Simulation summary

| Compound | Symmetry | Case | Theory | Remark | Result |
|---|---|---|---|---|---|
| CaZr₂TeO₈ | Cmmm | zirconium-on-tellurium antisite defect (ZrTe) | DD-RSH-CAM | further charges may be stable | double acceptor level (-/2-) above E_v 2.23 eV; double acceptor level (-/2-) below E_c 3.23 eV |
| CdInPS | R3m | hydrogen interstitial (Hᵢ) | HSE | - | donor level (+/0) above E_v 1.56 eV; donor level (+/0) below E_c 0.01 eV |